DFT results

Q: What does rev-vdW-DF2 give for CH3CH2CH2CH2 on Ru(0001)?
A: The shortest C–Ru bond length between adsorbate and surface is 2.18 angstrom, the shortest H–Ru bond length between adsorbate and surface is 1.96 angstrom, the longest carbon-hydrogen bond length in the adsorbate is 1.16 angstrom and the longest C–C bond in the adsorbed species is 1.53 angstrom.